[r²SCAN+rVV10] rocksalt tin monoselenide: magnetization M = 0.00 μB/atom
[r2SCAN] CoAlSi (P21/m, #11): magnetization M = 0.00 μB/atom
[r2SCAN] LiMgAlH6 (P63, #173): magnetization M = 0.00 μB/atom
[HSE06] Li2CdSiS4 (Pmn21): magnetization M = 0.00 μB/atom
[r²SCAN+rVV10] TaNiAs (Pnma, #62): magnetization M = 0.00 μB/atom
[r²SCAN+rVV10] Cs2In2As2O (C2/m, #12): magnetization M = 0.00 μB/atom
[r2SCAN] Ni4Ir3 (I4/mmm, #139) (remark: the magnetic order is undecided): magnetization M = 0.00 μB/atom
[r2SCAN] Ba5Hg (C2/m) (remark: the magnetic order is undecided): magnetization M = 0.00 μB/atom
[r2SCAN] BaAgTeF (P4/nmm, #129): magnetization M = 0.00 μB/atom
[r2SCAN] FeCo6 (C2/m, #12): magnetization M = 2.05 μB/atom
[r²SCANh] LuInO3 (Ibca, #73): magnetization M = 0.00 μB/atom
[r2SCAN] orthorhombic silicon disulfide: magnetization M = 0.00 μB/atom